crystal	symmetry	case	theory	remark	result
θ-Al2O3	C2/m, monoclinic	defect pair of a Ga atom occupying an Al lattice site and a Si atom occupying an Al lattice site, charge 0, spin 1/2, on the Al site with 4 O at a mean 1.77 Å and the Al site with 4 O at a mean 1.77 Å, about C1 symmetry, nucleus: Al with 6 O at 1.80 to 2.02 Å, 3.28 Å from the atom with the most spin	DD-PBE0 on HSE06 geometries	this charge is never the stable one; the isotropic part lacks core polarization	²⁷Al Fermi contact coupling A_iso 67.6 MHz; ²⁷Al anisotropic hyperfine constant b (A∥ = a + 2b) 3.63 MHz
gaseous Cu(MeCp)2	-	name: bis(methylcyclopentadienyl)copper	binary-encounter-Bethe (BEB) theory on G0W0 levels//ωB97X-D3(BJ)	not checked against measurements	peak total electron-impact ionisation cross-section 33.6 Å²; peak position of the electron-impact ionization cross section 78 eV
bare (110) face of GaAs	-	C atom (in C6H14N; bonded to H, N and 2 C; one of 2 alike) of the adsorbed product of the step SiH3(NiPr2) → SiH3* + NiPr2*, surface coverage 0.74 nm⁻²	PBEsol ΔSCF on r²SCAN+rVV10 geometries	not checked against measurements; the product may have lower forms	core-level C 1s binding-energy shift (relative to C bonded to H, N and 2 C in gaseous SiH3(NiPr2)) -1.58 eV
amorphous In-Ga-Zn oxide (In:Ga:Zn = 10:1:1)	-	In atom (bonded to 6 O; 2.40 Å from the defect) at interstitial H (charge -1; as a hydroxyl; nearest metals In at 2.4 Å, In at 2.7 Å, In at 2.8 Å, Ga at 2.9 Å and In at 3.4 Å)	HSE06 on r²SCAN geometries	such values missed their lab check, which had only other elements; a learned potential made the glass; the structure isn't a minimum in HSE06; it may ionize in a larger cell; metals trap two of the electrons, and in HSE06 such forms are almost never as stable as charge +1; includes a lasting rearrangement of the glass	¹¹⁵In NMR quadrupolar coupling parameter C_Q 178 MHz